O dangling bond on an O with a single Al neighbor near the interface of amorphous Al2O3 on single-layer MoS2, 0.3 Å into the amorphous Al2O3 from interface 2, Fermi level at the VBM of monolayer MoS2, against H2 molecules by HSE06+D3(BJ) (remark: one site in one model; includes a wider rearrangement of the stack; not converged with the cell's size; not checked against measurements) => defect formation energy from the H-passivated site, charge state +1 0.92 eV
a Ge dangling bond (backed by three O) near the interface of nitrided GeO2 on Ge(001), 5.1 Å into the amorphous GeO2 from interface 1, Fermi level at the VBM of Ge, against H2 molecules by r2SCAN (remark: one site in one model; not checked against measurements) => defect formation energy from the H-passivated site, charge state 0 1.25 eV, defect formation energy from the H-passivated site, charge state -1 1.40 eV
near-interface Si dangling bond (back bonds: 2 N, 1 O) in Si4O5N2 on Si(001), 4.1 Å into the amorphous Si4O5N2 from interface 1, Fermi level at the VBM of Si, against H2 molecules by HISS (remark: one site in one model; not checked against measurements) => defect formation energy from the H-passivated site, charge state +1 0.71 eV, defect formation energy from the H-passivated site, charge state 0 0.77 eV, defect formation energy from the H-passivated site, charge state -1 2.44 eV
Si dangling bond (backed by two Si and one O) near the interface of SiO2 on Si(001) (model 3), 0.8 Å into the Si from interface 2, Fermi level at the VBM of Si, against H2 molecules by HISS (remark: one site in one model; not checked against measurements) => defect formation energy from the H-passivated site, charge state +1 0.45 eV, defect formation energy from the H-passivated site, charge state 0 1.14 eV, defect formation energy from the H-passivated site, charge state -1 2.86 eV
Hf2=O• dangling bond near the a-HfO2/1L WSe2 interface, 1.5 Å into the amorphous HfO2 from interface 1, Fermi level at the VBM of monolayer WSe2, against H2 molecules by r2SCAN+rVV10 (remark: one site in one model; not checked against measurements) => defect formation energy from the H-passivated site, charge state -1 1.33 eV
Si dangling bond back-bonded to two Si and one O near the interface of the Al2O3/SiO2/Si(001) stack, 0.6 Å into the Si from interface 1, the upper (001) face of Si against SiO2, Fermi level at the VBM of Si, against H2 molecules by HISS (remark: one site in one model; not checked against measurements) => defect formation energy from the H-passivated site, charge state +1 1.12 eV, defect formation energy from the H-passivated site, charge state 0 1.44 eV, defect formation energy from the H-passivated site, charge state -1 2.92 eV
a Si dangling bond (backed by two Si and one Ge) near the interface of HfO2/SiO2 on Si0.75Ge0.25(001) strained to Si, 0.5 Å into the Si0.75Ge0.25 from interface 1, the upper (001) face of Si0.75Ge0.25 against SiO2, Fermi level at the VBM of Si0.75Ge0.25, against H2 molecules by HSE06 (remark: one site in one model; not checked against measurements) => defect formation energy from the H-passivated site, charge state +1 1.28 eV, defect formation energy from the H-passivated site, charge state 0 1.20 eV, defect formation energy from the H-passivated site, charge state -1 1.77 eV
trivalent silicon defect bonded to three oxygen atoms near the interface of SiO2 on the polar faces of 4H-SiC, 4.6 Å into the amorphous SiO2 from interface 1, the Si face, (0001), of 4H-SiC against SiO2, Fermi level at the VBM of 4H-SiC, against H2 molecules by r2SCAN (remark: one site in one model; not checked against measurements) => defect formation energy from the H-passivated site, charge state +1 0.42 eV, defect formation energy from the H-passivated site, charge state 0 1.92 eV, defect formation energy from the H-passivated site, charge state -1 4.64 eV
O dangling bond on an O with a single Si neighbor near the interface of amorphous SiO2 on single-layer MoS2, 0.5 Å into the amorphous SiO2 from interface 1, Fermi level at the VBM of monolayer MoS2, against H2 molecules by HISS (remark: one site in one model; includes a wider rearrangement of the stack; not converged with the cell's size; not checked against measurements) => defect formation energy from the H-passivated site, charge state +1 1.83 eV, defect formation energy from the H-passivated site, charge state 0 3.15 eV
Ge-centred dangling bond with Si₂Ge back-bonds near the SiO2/Si0.25Ge0.75(001) interface with Si0.25Ge0.75 at its own relaxed lattice constant, 1.4 Å into the Si0.25Ge0.75 from interface 1, Fermi level at the VBM of Si0.25Ge0.75, against H2 molecules by HSE06 (remark: one site in one model; not checked against measurements) => defect formation energy from the H-passivated site, charge state +1 0.84 eV, defect formation energy from the H-passivated site, charge state 0 0.79 eV, defect formation energy from the H-passivated site, charge state -1 1.31 eV
an N dangling bond (backed by three Ga) near the interface of SiO2 on GaN(1-100), 0.9 Å into the GaN from interface 2, Fermi level at the VBM of GaN, against H2 molecules by r2SCAN (remark: one site in one model; not checked against measurements) => defect formation energy from the H-passivated site, charge state 0 2.61 eV, defect formation energy from the H-passivated site, charge state -1 3.54 eV
N dangling bond (backed by two Si) near the interface of SiO2 on Si3N4 (model 2), 1.2 Å into the amorphous Si3N4 from interface 2, Fermi level at the VBM of amorphous Si3N4, against H2 molecules by HISS (remark: one site in one model; not checked against measurements) => defect formation energy from the H-passivated site, charge state +1 2.45 eV, defect formation energy from the H-passivated site, charge state 0 2.92 eV, defect formation energy from the H-passivated site, charge state -1 5.05 eV
N dangling bond (backed by two Si) near the interface of nitrided SiO2 on Si0.75Ge0.25(110) strained to Si, 0.2 Å into the Si0.75Ge0.25 from interface 2, Fermi level at the VBM of Si0.75Ge0.25, against H2 molecules by HISS (remark: one site in one model; not checked against measurements) => defect formation energy from the H-passivated site, charge state -1 2.63 eV
a Si dangling bond (backed by three Si) near the interface of HfSiO4 on Si(001), 0.7 Å into the Si from interface 1, the upper (001) face of Si against HfSiO4, Fermi level at the VBM of Si, against H2 molecules by r2SCAN (remark: one site in one model; not checked against measurements) => defect formation energy from the H-passivated site, charge state +1 1.25 eV, defect formation energy from the H-passivated site, charge state 0 1.09 eV, defect formation energy from the H-passivated site, charge state -1 1.77 eV
In dangling bond (back-bonded to two P and one O) near the Al2O3/In-terminated InP(001) interface, 0.3 Å into the InP from interface 2, the lower cation-terminated (001) face of InP against Al2O3, Fermi level at the VBM of InP, against H2 molecules by HSE06 (remark: one site in one model; not checked against measurements) => defect formation energy from the H-passivated site, charge state 0 0.39 eV, defect formation energy from the H-passivated site, charge state -1 1.96 eV
N(Si)2(Al) dangling-bond defect near the interfaces of Si3N4 with the polar faces of Al0.25Ga0.75N, 1.1 Å into the amorphous Si3N4 from interface 1, the metal face, (0001), of Al0.25Ga0.75N against Si3N4, Fermi level at the VBM of Al0.25Ga0.75N, against H2 molecules by r2SCAN (remark: one site in one model; not checked against measurements) => defect formation energy from the H-passivated site, charge state -1 2.72 eV
near-interface As dangling bond in Al2O3/In0.5Ga0.5As(110) with two As-Ga back bonds and one As-In back bond, 1.0 Å into the In0.5Ga0.5As from interface 2, the lower (110) face of In0.5Ga0.5As against Al2O3, Fermi level at the VBM of In0.5Ga0.5As, against H2 molecules by HSE06 (remark: one site in one model; not checked against measurements) => defect formation energy from the H-passivated site, charge state 0 0.27 eV, defect formation energy from the H-passivated site, charge state -1 0.14 eV
three-coordinated Si defect (2 × Si, 1 × O neighbors) near the interface of Si(001) with Al2O3, 0.6 Å into the Si from interface 1, the upper (001) face of Si against Al2O3, Fermi level at the VBM of Si, against H2 molecules by r2SCAN (remark: one site in one model; not checked against measurements) => defect formation energy from the H-passivated site, charge state +1 0.77 eV, defect formation energy from the H-passivated site, charge state 0 1.10 eV, defect formation energy from the H-passivated site, charge state -1 1.76 eV
three-coordinated Si defect (2 × Si, 1 × O neighbors) near the interface of Si(001) with HfO2, 0.5 Å into the Si from interface 1, the upper (001) face of Si against HfO2, Fermi level at the VBM of Si, against H2 molecules by r2SCAN (remark: one site in one model; not checked against measurements) => defect formation energy from the H-passivated site, charge state +1 1.30 eV, defect formation energy from the H-passivated site, charge state 0 1.29 eV, defect formation energy from the H-passivated site, charge state -1 2.07 eV
an N dangling bond (backed by two Si) near the interface of Si3N4 on Si(111), 0.8 Å into the amorphous Si3N4 from interface 1, Fermi level at the VBM of Si, against H2 molecules by HSE06 (remark: one site in one model; not checked against measurements) => defect formation energy from the H-passivated site, charge state 0 2.13 eV, defect formation energy from the H-passivated site, charge state -1 2.33 eV
O dangling bond on an O with a single Al neighbor near the interface of amorphous Al2O3 on single-layer WSe2, 1.2 Å into the amorphous Al2O3 from interface 2, Fermi level at the VBM of monolayer WSe2, against H2 molecules by HSE06+D3(BJ) (remark: one site in one model; not checked against measurements) => defect formation energy from the H-passivated site, charge state 0 2.96 eV
near-interface Si dangling bond (back bonds: 2 N, 1 O) in Si2N2O on Si(001), 3.4 Å into the amorphous Si2N2O from interface 2, Fermi level at the VBM of Si, against H2 molecules by HISS (remark: one site in one model; not checked against measurements) => defect formation energy from the H-passivated site, charge state +1 -0.45 eV, defect formation energy from the H-passivated site, charge state 0 1.54 eV, defect formation energy from the H-passivated site, charge state -1 3.40 eV
near-interface Ge dangling bond with three Ge back-bonds at HfO2/Ge(001), 0.4 Å into the Ge from interface 1, the upper (001) face of Ge against HfO2, Fermi level at the VBM of Ge, against H2 molecules by r2SCAN (remark: one site in one model; a nearby site is lower; a lower state of another sort isn't counted; not checked against measurements) => defect formation energy from the H-passivated site, charge state +1 1.02 eV
dangling bond on an N atom bonded to two Si, near Si3N4/polar-GaN interfaces, 3.3 Å into the amorphous Si3N4 from interface 1, the Ga face, (0001), of GaN against Si3N4, Fermi level at the VBM of GaN, against H2 molecules by HSE06 (remark: one site in one model; the defect moves or rebonds away from this site; not checked against measurements) => defect formation energy from the H-passivated site, charge state -1 3.22 eV